1. anti-CdI2-type Ti2O, +1.5% shear strain between [11-20] and [1-100]: DFT (r2SCAN) lowest optical phonon at the zone centre (negative if imaginary) 166.5 cm⁻¹
2. TiZrGe [I4/mmm]: hybrid DFT (HSE06) lowest optical phonon at the zone centre (negative if imaginary) 118.9 cm⁻¹
3. PdAu4Sn [C2/m], +0.75% biaxial strain in the (010) plane: DFT-PBEsol lowest optical phonon at the zone centre (negative if imaginary) 49.05 cm⁻¹
4. Al2CaS4 [R-3m]: vdW-DF3-opt2 lowest optical phonon at the zone centre (negative if imaginary) 56.14 cm⁻¹
5. La4Mg3Ga [R-3m], at 1 GPa: DFT (r2SCAN) lowest optical phonon at the zone centre (negative if imaginary) 63.27 cm⁻¹
6. In2CF2 [P-3m1]: DFT (LDA) lowest optical phonon at the zone centre (negative if imaginary) 116.3 cm⁻¹
7. In3CdBa [I-4m2], +2% uniaxial strain along [100], other dimensions held: PET-MAD-S 1.6 (machine-learned potential) lowest optical phonon at the zone centre (negative if imaginary) 27.59 cm⁻¹
8. Ti3Te2Se [R32]: HISS lowest optical phonon at the zone centre (negative if imaginary) 108.2 cm⁻¹